intermetallic VIr (Pm-3m) by DFT-r2SCAN -> formation energy from the elements -0.38 eV/atom
intermetallic ZrNbIr10 (C2/m) by PET-MAD-S 1.6 (machine-learned potential) -> formation energy from the elements -0.42 eV/atom
InGa5AsSb5 (P3m1) by DFT (LDA) (remark: doubtful: it includes the strain energy of another functional's geometry) -> formation energy from the elements -0.14 eV/atom
TaNb3Mo3Al (R3) by MACE-MPA-0 (machine-learned potential) -> formation energy from the elements -0.09 eV/atom